DFT results

formula, space group, theory, result
Rb2Tb2NpS6, C2/m, r2SCAN+rVV10, electron mass (along a) 3.2 m_e; electron mass (along b) 4.6 m_e
orthorhombic Ba3Ca3Cr2N8, P2_12_12_1, DFT-r2SCAN, electron mass (along a) 0.99 m_e; electron mass (along b) 1.8 m_e; electron mass (along c) 7.5 m_e
CsFeOsO6, P312, r2SCAN+U, electron mass (in the ab plane) 1.3 m_e; electron mass (along c) 5.6 m_e
orthorhombic RbLa2CuS4, Cmcm, r2SCAN+rVV10, electron mass (along a) 0.43 m_e; electron mass (along b) 0.96 m_e; electron mass (along c) 2.4 m_e
orthorhombic SrFeO3 (strontium ferrate(IV)), C222_1, r2SCAN+U, electron mass (along b) 0.34 m_e; electron mass (along a) 1.7 m_e; electron mass (along c) 21 m_e
triclinic CaCrP2O7, P-1, r2SCAN+U, electron mass (along b) 1.6 m_e
monoclinic RbLuP2O7, P2_1/c, DFT-r2SCAN, electron mass (at 13° from [10−1]) 0.50 m_e; electron mass (along b) 0.52 m_e; electron mass (at 6° from [101]) 0.56 m_e
C16H23NO8, P1, r2SCAN+rVV10, electron mass (along a) 7.3 m_e
monoclinic RbTlSe, P2_1/m, r2SCAN+rVV10, electron mass (along b) 0.21 m_e; electron mass (at 8° from [10−1]) 0.37 m_e; electron mass (at 2° from [101]) 1.7 m_e
tetragonal Ac2MgGeO6, P4/mmm, DFT-r2SCAN, electron mass (in the ab plane) 0.49 m_e; electron mass (along c) 0.47 m_e
TlBeMnS3, Cmcm, DFT-r2SCAN, electron mass (along a) 0.60 m_e; electron mass (along b) 1.6 m_e; electron mass (along c) 13 m_e
triclinic C10H9BrN4S, P-1, r2SCAN+rVV10, electron mass (at 21° from the normal to the bc plane) 1.9 m_e; electron mass (at 13° from [01−1]) 7.2 m_e; electron mass (at 28° from [011]) 41 m_e
wurtz-stannite AgCd2GaS4, -, DFT-r2SCAN, electron mass (along c) 0.17 m_e; electron mass (along b) 0.18 m_e; electron mass (along a) 0.19 m_e
Cu2NpSb2O4Se2, C2/m, DFT-r2SCAN, electron mass (along b) 3.5 m_e; electron mass (at 24° from a) 3.8 m_e; electron mass (at 7° from [101]) 16 m_e
triclinic Ba2Cu2F7, P-1, DFT-r2SCAN, electron mass (at 16° from [1−11]) 18 m_e; electron mass (at 7° from [111]) 30 m_e
C10H16N2O4, P21/c, r2SCAN+rVV10, electron mass (along b) 1.3 m_e; electron mass (along a) 1.6 m_e
tetragonal AgGaSiO4, I-4, DFT-r2SCAN, electron mass (in the ab plane) 0.40 m_e; electron mass (along c) 0.42 m_e
trigonal Tl3SrMn2Cl9, P-3m1, r2SCAN+U+rVV10, electron mass (in the ab plane) 0.55 m_e; electron mass (along c) 0.54 m_e
trigonal Ac3Al2RhO9, P-3m1, DFT-r2SCAN, electron mass (in the ab plane) 1.1 m_e; electron mass (along c) 2.0 m_e
monoclinic PbLuF5, C2/c, DFT-r2SCAN, electron mass (at 19° from c) 0.62 m_e; electron mass (at 19° from the normal to the bc plane) 0.80 m_e; electron mass (along b) 1.0 m_e
ThSn2F8, C2/m, r2SCAN+rVV10, electron mass (at 24° from the normal to the ab plane) 0.89 m_e; electron mass (along b) 0.96 m_e; electron mass (at 7° from [10−1]) 1.3 m_e
tetragonal EuYbH2Br2, P4mm, DFT-r2SCAN, electron mass (in the ab plane) 0.48 m_e; electron mass (along c) 0.40 m_e
triclinic C12H34Cl2N4O2P2Pt, P-1, r2SCAN+rVV10, electron mass (at 5° from [101]) 1.5 m_e; electron mass (at 16° from [1−1−1]) 3.7 m_e; electron mass (at 2° from [110]) 13 m_e
C15H10BBrF2N2, P-1, r2SCAN+rVV10, electron mass (along b) 1.5 m_e; electron mass (at 12° from [101]) 17 m_e; electron mass (at 25° from [10−1]) 38 m_e